Calculated properties

Within r²SCAN+rVV10, AlMe2(OiPr) adsorbed on hydroxylated anatase TiO2(001), with 4.7 terminal OH per nm² (coverage 0.78 per nm², intact) (remark: the real surface's reconstruction is left out) is found to have a shortest bond from adsorbate O to surface Ti of 2.03 angstrom, a shortest bond from adsorbate Al to surface O of 1.85 angstrom, a largest Δr(Al–O) upon adsorption of 0.135 angstrom, a largest Δr(C–O) upon adsorption of 0.032 angstrom and a largest Δr(Al–C) upon adsorption of 0.023 angstrom.
Within rev-vdW-DF2, BuPO3H2 adsorbed on bare TiN(100) (molecular adsorption, coverage 0.56 nm⁻²) (remark: at best metastable, as a reacted form is lower in r2SCAN+rVV10) is found to have a shortest bond from adsorbate O to surface Ti of 2.12 angstrom.
Within r²SCAN+rVV10, iPrOH adsorbed on bare Ti(0001) (molecular adsorption, coverage 0.84 nm⁻²) (remark: the slab's magnetism is unchecked; the slab's magnetism is probably much exaggerated; at best metastable, as a reacted form is lower in r2SCAN+rVV10) is found to have a shortest bond from adsorbate O to surface Ti of 2.29 angstrom, a largest Δr(C–O) upon adsorption of 0.061 angstrom, a largest Δr(O–H) upon adsorption of 0.016 angstrom and a largest Δd(C-C) on adsorption of -0.012 angstrom.
phenol adsorbed on bare C54-TiSi2(001) (molecular adsorption, coverage 0.64 nm⁻²) was studied in optB88-vdW (remark: the thin slab distorts; the surface is metastable, as it has a lower form), where its shortest bond from adsorbate O to surface Ti equals 2.22 angstrom.
H₂O on an initially clean (100) surface of TiC (molecular adsorption, coverage 0.82 nm⁻²) was studied in r²SCAN+rVV10, where its shortest bond from adsorbate O to surface Ti equals 2.29 angstrom and its largest Δr(O–H) upon adsorption equals 0.007 angstrom.